{"formula": "NbFe6Ge6", "sg": "P6/mmm", "xc": "r²SCAN", "vibrational free energy (50 K) [meV/atom]": 36, "vibrational free energy (100 K) [meV/atom]": 33, "vibrational free energy (200 K) [meV/atom]": 18, "vibrational free energy (298 K) [meV/atom]": -7, "vibrational free energy (600 K) [meV/atom]": -127, "vibrational free energy (1000 K) [meV/atom]": -346}